Calculated properties

compound & symmetry & system & theory & remark & result & experiment \\
\hline
orthorhombic Mn2PtNi5 & Cmmm, orthorhombic & - & GGA-PBEsol & - & DOS near E_F (about ±0.2 eV) 1.050 states/eV per atom; spin polarisation of the electronic states near the Fermi level 11.26 %; highest spin moment of any atom 3.163 μ_B & - \\
trigonal W2ZrS6 & P3m1, trigonal & - & LDA & doubtful & DOS near E_F (about ±0.2 eV) 0.144 states/eV per atom & - \\
PbSi4C2Ge3 & R3m & -2.4% biaxial strain in the (0001) plane & LDA & - & DOS near E_F (about ±0.2 eV) 0.297 states/eV per atom & - \\
HfTe2 & P-3m1 & -4.5% uniaxial strain along [1-100] & LDA & - & DOS near E_F (about ±0.2 eV) 0.339 states/eV per atom; mean magnitude of the group velocity on the Fermi surface 5.853 10⁵ m/s; strain energy 14.58 meV atom⁻¹; tension-positive uniaxial stress -3.653 GPa & - \\
Ru5Ir & P-6m2 & +2.4% uniaxial strain along [1-100] & GGA-PBEsol & doubtful: the k-mesh, or the interpolation on it, may be too coarse & DOS near E_F (about ±0.2 eV) 0.817 states/eV per atom & - \\
monoclinic Sn4PbGe3 & Pm, monoclinic & +0.75% shear strain between [010] and [001] & PBE+D3(BJ) & - & DOS near E_F (about ±0.2 eV) 0.096 states/eV per atom & - \\
orthorhombic W5Mo2 & Fmmm, orthorhombic & +2.4% uniaxial strain along [010] & GGA-PBEsol & - & DOS near E_F (about ±0.2 eV) 0.532 states/eV per atom; strain energy 9.680 meV atom⁻¹; tension-positive uniaxial stress 8.428 GPa & - \\
monoclinic TaWSi4 & C2/m, monoclinic & +3% uniaxial strain along [100] & GGA-PBE & - & DOS near E_F (about ±0.2 eV) 0.253 states/eV per atom; strain energy 15.92 meV atom⁻¹; tension-positive uniaxial stress 11.56 GPa & - \\
monoclinic CeHf3Si4 & Pm, monoclinic & -0.5% uniaxial strain along [100] & GGA-PBEsol & doubtful & DOS near E_F (about ±0.2 eV) 0.654 states/eV per atom & - \\
GdRu2Ge2 & I4/mmm & +1% biaxial strain in the (001) plane & WC & - & DOS near E_F (about ±0.2 eV) 0.507 states/eV per atom; spin polarisation of the electronic states near the Fermi level -3.24 %; highest spin moment of any atom 7.190 μ_B & - \\
body-centered cubic potassium & - & - & GGA-PBE & - & DOS near E_F (about ±0.2 eV) 0.761 states/eV per atom; mean magnitude of the group velocity on the Fermi surface 8.131 10⁵ m/s; Hill shear modulus 1.21 GPa; E_VRH 3.25 GPa; C11 4.02 GPa; C12 3.38 GPa & shear modulus = 1.3 GPa (bcc), Young's modulus = 3.4 GPa, C11 = 3.7 GPa (cubic, single crystal, 295 K), C12 = 3.14 GPa (bcc, single crystal, 298 K) \\
rhombohedral copper antimony ditelluride & R-3m, rhombohedral & - & GGA-PBEsol & - & DOS near E_F (about ±0.2 eV) 0.339 states/eV per atom & - \\
cubic TiTaRu4 & F-43m, cubic & - & rSCAN & - & DOS near E_F (about ±0.2 eV) 1.230 states/eV per atom & - \\
α-TiO & C2/m & +1% biaxial strain in the (001) plane & GGA-PBEsol & doubtful & DOS near E_F (about ±0.2 eV) 0.408 states/eV per atom & - \\
tetragonal LaIrSi3 & I4mm, tetragonal & - & r2SCAN+SOC & - & DOS near E_F (about ±0.2 eV) 0.290 states/eV per atom & - \\
orthorhombic TaPt3 & Pmmn, orthorhombic & -3% biaxial strain in the (001) plane & revTPSS & - & DOS near E_F (about ±0.2 eV) 0.560 states/eV per atom & - \\
hexagonal RuIr & P-6m2, hexagonal & +1% biaxial strain in the (10-10) plane, other dimensions held & SCAN & - & DOS near E_F (about ±0.2 eV) 0.830 states/eV per atom; mean magnitude of the group velocity on the Fermi surface 5.810 10⁵ m/s & - \\
CaAu2Si2 & I4/mmm & - & MS2 & - & DOS near E_F (about ±0.2 eV) 0.272 states/eV per atom & - \\
gamma′-Fe2Ni2N & - & +2.4% biaxial strain in the (001) plane & GGA-PBE & - & DOS near E_F (about ±0.2 eV) 0.901 states/eV per atom; spin polarisation of the electronic states near the Fermi level -65.29 %; highest spin moment of any atom 2.750 μ_B; strain energy 14.37 meV atom⁻¹; average of the two in-plane principal stresses (tension taken as positive) 8.477 GPa & - \\
ZrTi2N2O & I4mm & - & GGA-PBEsol & - & DOS near E_F (about ±0.2 eV) 0.517 states/eV per atom; Hill shear modulus 137.7 GPa; E_VRH 349.9 GPa; C11 441.1 GPa; C12 224.7 GPa; C13 109.6 GPa & - \\
fcc silver & - & - & PBE+SOC & - & DOS near E_F (about ±0.2 eV) 0.280 states/eV per atom; mean magnitude of the group velocity on the Fermi surface 13.90 10⁵ m/s & - \\
NiRu2Co & P-6m2 & - & GGA-PBE & - & DOS near E_F (about ±0.2 eV) 1.032 states/eV per atom; mean magnitude of the group velocity on the Fermi surface 3.558 10⁵ m/s; spin polarisation of the electronic states near the Fermi level 8.21 %; highest spin moment of any atom 1.121 μ_B & - \\
hexagonal Hf3Bi2S3 & P-62m, hexagonal & - & GGA-PBE & - & DOS near E_F (about ±0.2 eV) 0.224 states/eV per atom & - \\
hexagonal MoRe3 & P-6m2, hexagonal & - & revPBE & - & DOS near E_F (about ±0.2 eV) 1.012 states/eV per atom; mean magnitude of the group velocity on the Fermi surface 4.052 10⁵ m/s & - \\